First-principles data

vdW-DF-cx predicts that a 2D sheet of Pt2 Se6 V1 has a workfunction of 5.35 eV.
revPBE gives a 2D sheet of Mn2 P1 Sb1 Se6 (remark: doubtful) a workfunction of 4.81 eV.
PBEsol gives a sheet of TaMoS4 (-0.8% biaxial strain in its plane) a workfunction of 5.99 eV.
PBEsol gives a sheet of NbSnS4 a workfunction of 6.20 eV.
PBE+rVV10L gives a 2D sheet of iron thiogallate (remark: not the ground state) a workfunction of 4.30 eV.
LDA+SOC predicts that a 2D sheet of S1 Se1 Ti1 (-2.4% in-plane uniaxial strain perpendicular to the shortest lattice vector) has a workfunction of 5.72 eV.
LDA predicts that a 2D sheet of Mo1 Re1 Te4 has a workfunction of 4.63 eV.
HSE06 gives a sheet of TiMoSe3Te (remark: doubtful: this k-mesh is coarse for a metal) a workfunction of 5.83 eV.